intermetallic CaGa in Pnma, no. 62 / MACE-MPA-0 (machine-learned potential) / average volume per atom 26.8 Å3/atom
ScGeNO2 in I212121 / MACE-MPA-0 (machine-learned potential) / average volume per atom 10.5 Å3/atom
Ir3Rh3Al2 in Pmmm / HSE / average volume per atom 13.7 Å3/atom
Pb4CdTe5 (lead cadmium telluride) in Immm, no. 71 / GFN1-xTB (tight binding) / average volume per atom 30.0 Å3/atom
Ni2Pd2GeSi in P4mm, no. 99 / BEEF-vdW / average volume per atom 13.6 Å3/atom
Li2ScInS4 (lithium scandium indium sulfide) in P2221, no. 17 / HSE / average volume per atom 22.9 Å3/atom
Hf2GaC in R3m, at 6 GPa / SCAN+rVV10 / average volume per atom 15.3 Å3/atom
GaMnZr2Hf3Sb2 in Amm2, no. 38, FM state / r²SCAN / average volume per atom 21.4 Å3/atom
CoC4N2H4Br2 in Cmmm, no. 65 / rVV10 / average volume per atom 12.1 Å3/atom
HgCdSeTe in Pmm2, no. 25, under biaxial strain of +2% in the (010) plane / vdW-DF2 / average volume per atom 37.2 Å3/atom
Hf2AlSi2 (hafnium aluminum silicide) in Immm, no. 71 / r²SCAN / average volume per atom 16.5 Å3/atom
La2Pt2In in P4/mbm / r²SCAN / average volume per atom 24.8 Å3/atom